Simulation summary

Ta5Ge (Cmmm)
functional: PET-OMat-S (machine-learned potential)
V/N: 17.7 Å³ per atom

tetragonal CoHfSi (I4/mmm, #139)
functional: MACE-MPA-0 (machine-learned potential)
V/N: 14.8 Å³ per atom

rhombohedral Au3RhCa4 (R-3m, #166)
functional: DFT-r2SCAN
V/N: 22.5 Å³ per atom

Ba2TlPCl2 (P-6m2)
functional: DFT-r2SCAN
V/N: 34.8 Å³ per atom

tetragonal Pd9WMgLi (I4/mmm, #139)
functional: HISS
V/N: 14.9 Å³ per atom

monoclinic ordered InSbTe2.5S0.5 (Cm, #8)
functional: rVV10
V/N: 32.2 Å³ per atom

triclinic ordered PtSe0.125S0.875 (P1, #1)
functional: DFT-HSE06
V/N: 17.3 Å³ per atom

orthorhombic ordered ScSn2.5Ge0.5 (Amm2, #38)
functional: PET-MAD-S 1.6 (machine-learned potential)
V/N: 24.3 Å³ per atom

tetragonal Ga4PdNiCo4Ir2Mn4 (I-42m, #121)
functional: DFT-PBEsol
V/N: 12.3 Å³ per atom

orthorhombic YAsTe (Pnma, #62)
functional: DFT-PBEsol
V/N: 24.1 Å³ per atom

tetragonal ordered Hf0.25Ti0.75In0.5Al0.5 (I4mm, #107)
functional: DFT-r2SCAN
V/N: 18.1 Å³ per atom

monoclinic TiY5N6 (C2/m, #12)
functional: DFT-r2SCAN
V/N: 13.6 Å³ per atom

monoclinic ordered Zr0.5Ti0.5SSe (C2/m, #12)
functional: rev-vdW-DF2
V/N: 21.8 Å³ per atom

orthorhombic SnSSe (Pmc21, #26)
functional: r²SCAN+D3(BJ)
V/N: 24.7 Å³ per atom

Si2Sb2TeS5 (P1)
functional: rev-vdW-DF2
V/N: 24.9 Å³ per atom

tetragonal Nb5O2 (I4/mmm, #139)
functional: rVV10
V/N: 14.5 Å³ per atom